Computed values

LaCu5 in F-43m
functional: r²SCAN
ħω_p (intraband, unscreened): 3.67 eV
position of the lowest plasmon resonance: 11.04 eV
plasmonic figure of merit −ε′/ε″ at 633 nm: 0.03
opaque-surface solar absorptance α_sol: 40 %
daylight transmittance of a 10 nm film: 24 %
average imaginary part of the interband relative permittivity (800–2500 nm): 34

Zn₄PtPd in #12
functional: r²SCAN
ħω_p (intraband, unscreened): 7.65 eV
lowest of the three principal unscreened plasma energies: 6.03 eV
position of the lowest plasmon resonance: 14.18 eV
plasmonic figure of merit −ε′/ε″ at 633 nm: 1.2
opaque-surface solar absorptance α_sol: 29 %
daylight transmittance of a 10 nm film: 41 %

Zr4RuIr3 in I4/mmm
functional: r²SCAN
ħω_p (intraband, unscreened): 4.36 eV
position of the lowest plasmon resonance: 13.37 eV
plasmonic figure of merit −ε′/ε″ at 633 nm: 0.11
opaque-surface solar absorptance α_sol: 40 %
daylight transmittance of a 10 nm film: 27 %
hyperbolic window width: 0.00 eV

Ta2NbGa in P4/mmm
functional: r²SCAN
ħω_p (intraband, unscreened): 4.16 eV
lowest of the three principal unscreened plasma energies: 3.86 eV
position of the lowest plasmon resonance: 20.30 eV
opaque-surface solar absorptance α_sol: 41 %
daylight transmittance of a 10 nm film: 16 %
hyperbolic window width: 0.00 eV

Zn₃PdHf₄ in #123
functional: r²SCAN
ħω_p (intraband, unscreened): 3.00 eV
lowest of the three principal unscreened plasma energies: 2.16 eV
position of the lowest plasmon resonance: 15.71 eV
plasmonic figure of merit −ε′/ε″ at 633 nm: 0.09
opaque-surface solar absorptance α_sol: 43 %
daylight transmittance of a 10 nm film: 22 %

Al₃Pt₄Sc in #166
functional: r²SCAN
ħω_p (intraband, unscreened): 5.43 eV
lowest of the three principal unscreened plasma energies: 4.71 eV
position of the lowest plasmon resonance: 19.73 eV
plasmonic figure of merit −ε′/ε″ at 633 nm: 0.64
opaque-surface solar absorptance α_sol: 35 %
daylight transmittance of a 10 nm film: 29 %

TiMgSc₂ in #123
functional: r²SCAN
ħω_p (intraband, unscreened): 1.92 eV
lowest of the three principal unscreened plasma energies: 1.52 eV
position of the lowest plasmon resonance: 5.26 eV
plasmonic figure of merit −ε′/ε″ at 633 nm: 0.20
opaque-surface solar absorptance α_sol: 42 %
daylight transmittance of a 10 nm film: 26 %

In₉Pd₂Mg₃ in #71
functional: r²SCAN
ħω_p (intraband, unscreened): 5.40 eV
lowest of the three principal unscreened plasma energies: 5.03 eV
position of the lowest plasmon resonance: 11.77 eV
plasmonic figure of merit −ε′/ε″ at 633 nm: 0.72
opaque-surface solar absorptance α_sol: 25 %
daylight transmittance of a 10 nm film: 16 %

Ga₇AuSr₂ in #115
functional: r²SCAN
ħω_p (intraband, unscreened): 4.86 eV
lowest of the three principal unscreened plasma energies: 3.21 eV
position of the lowest plasmon resonance: 12.85 eV
plasmonic figure of merit −ε′/ε″ at 633 nm: 0.06
opaque-surface solar absorptance α_sol: 38 %
daylight transmittance of a 10 nm film: 19 %

GaBa₃Sb₂O₉ in #164
functional: r²SCAN
ħω_p (intraband, unscreened): 2.90 eV
lowest of the three principal unscreened plasma energies: 1.85 eV
position of the lowest plasmon resonance: 1.55 eV
onset of interband transitions: 4.55 eV
above-plasmon transparency window width: 3.01 eV
opaque-surface solar absorptance α_sol: 68 %

scandium antimonide (ScSb) in #221
functional: r²SCAN
ħω_p (intraband, unscreened): 4.28 eV
position of the lowest plasmon resonance: 6.54 eV
opaque-surface solar absorptance α_sol: 44 %
daylight transmittance of a 10 nm film: 25 %
average imaginary part of the interband relative permittivity (800–2500 nm): 20

GaAgNi₂ in #123
functional: r²SCAN
ħω_p (intraband, unscreened): 3.64 eV
lowest of the three principal unscreened plasma energies: 3.13 eV
position of the lowest plasmon resonance: 11.94 eV
plasmonic figure of merit −ε′/ε″ at 633 nm: 0.41
opaque-surface solar absorptance α_sol: 37 %
daylight transmittance of a 10 nm film: 29 %

ZnCu₂MgLa in #119
functional: r²SCAN
ħω_p (intraband, unscreened): 5.51 eV
lowest of the three principal unscreened plasma energies: 5.40 eV
position of the lowest plasmon resonance: 11.61 eV
plasmonic figure of merit −ε′/ε″ at 633 nm: 0.53
opaque-surface solar absorptance α_sol: 30 %
daylight transmittance of a 10 nm film: 32 %

CaPt2Ga2 in P4/nmm
functional: r²SCAN
ħω_p (intraband, unscreened): 4.21 eV
lowest of the three principal unscreened plasma energies: 3.45 eV
position of the lowest plasmon resonance: 13.78 eV
plasmonic figure of merit −ε′/ε″ at 633 nm: 0.79
opaque-surface solar absorptance α_sol: 33 %
daylight transmittance of a 10 nm film: 31 %

PtIr₉V₂ in #123
functional: r²SCAN
ħω_p (intraband, unscreened): 5.17 eV
lowest of the three principal unscreened plasma energies: 3.85 eV
plasmonic figure of merit −ε′/ε″ at 633 nm: 0.34
opaque-surface solar absorptance α_sol: 26 %
daylight transmittance of a 10 nm film: 8 %
hyperbolic window width: 0.00 eV

AuGaGe in F-43m
functional: r²SCAN
ħω_p (intraband, unscreened): 6.83 eV
position of the lowest plasmon resonance: 14.35 eV
plasmonic figure of merit −ε′/ε″ at 633 nm: 0.10
opaque-surface solar absorptance α_sol: 31 %
daylight transmittance of a 10 nm film: 12 %
average imaginary part of the interband relative permittivity (800–2500 nm): 31